| compound | space group | method | mean interatomic distance between strontium and its 12 nearest neighbouring atoms [Å] |
|---|---|---|---|
| SrCaScAg4Ge3 | I212121, no. 24 | r2SCAN | 3.349 |